When BiNaS₂ (space group P4₁2₁2) is calculated with HSE06 with spin-orbit coupling, the excess of the least direct gap over the band gap by HSE06 with spin-orbit coupling is 0.01 eV and the narrowing of HSE06's band gap by spin-orbit coupling is 0.72 eV.

When the (0001) surface of Re3Co (space group P63/mmc) is calculated with RPBE (remark: on (0001), next to Co and Re), the barrier to splitting gaseous N2 in RPBE is 0.44 eV, the barrier to splitting adsorbed N2 in RPBE is 0.82 eV, the transition-state energy for splitting N2 in RPBE is 0.44 eV and the energy of N2's fragments side by side in RPBE is -0.37 eV.

When the (121) surface of Pd4Pb (space group I4/m) is calculated with the study of adsorption in HSE06 (starting from r²SCAN's structures), the adsorption energy of H by HSE06 is -0.67 eV, the adsorption energy of S by HSE06 is -1.10 eV and the adsorption energy of H less that of S by HSE06 is 0.44 eV.

When Au₂Ta₆C₃ (space group R3̄m) is calculated with DFT (r2SCAN), the formation energy is -0.56 eV/atom.

We ran DFT (r2SCAN) on Hf₂Lu₂O₇ (space group C2/m) and found that its shear modulus is 29 GPa and its Young's modulus is 82 GPa.

When the neutral V_O defect in TaO₅As (space group Cmc2₁) (O-rich conditions) is calculated with DFT (r2SCAN), the formation energy is 2.26 eV.

We ran hybrid DFT (HSE06) on Lu₂Ge₂O₇ (space group Pnma) and found that its computed band gap is 5.40 eV.

We ran r²SCAN+rVV10 on Zr₅Cs₄O₁₂ (space group P3̄m1) and found that its shear modulus is 46 GPa and its Young's modulus is 118 GPa.

When the (130) surface of CsCuZrSe2S (space group Cmcm) is calculated with DFT (r2SCAN), the surface energy is 0.31 J/m2.

We ran r²SCAN+rVV10 on CuBaKTeO₆ (space group Imm2) and found that its magnetic moment is 0.00 μB/atom.

When a (331) slab of fluorite-type CoSi₂ (space group Fm3̄m) (spin polarisation off) is calculated with DFT (PBEsol), the work function is 4.94 eV. Experiment gives CoSi2 (Fm-3m) a work function of 4.4 eV.

When Al₂Ir₂Zr₃Ho₅ (space group F4̄3m) is calculated with DFT (r2SCAN) (remark: 4f moments left out), the magnetic moment is 0.24 μB/atom.

When Mn₈Ge₂B₃ (space group Pmmn) is calculated with DFT (r2SCAN), the largest atomic moment is 3.42 μB, the magnetisation is 0.00 T, the size of the spin polarisation at Fermi level is 0.00 % and the lead of parallel spins over the best other order is -13 meV per magnetic atom.

When the (111) surface of Nb6O (space group Fddd) is calculated with DFT (PBEsol), the surface energy is 2.43 J/m2.

We ran DFT (r2SCAN) on Pt₅RuNi₆ (space group Pmmm) and found that its density is 15.16 g/cm³, its energy above competing phases is 58 meV/atom, its cohesive energy is 5.27 eV/atom and its states at Fermi level is 1.00 per eV per atom.

We ran G₀W₀@r²SCAN on TaAsO₄ (space group I4̄) (start: r²SCAN) and found that its least direct gap by G0W0 from r2SCAN is 5.75 eV and its excess of the least direct gap over the band gap by G0W0 from r2SCAN is 0.02 eV.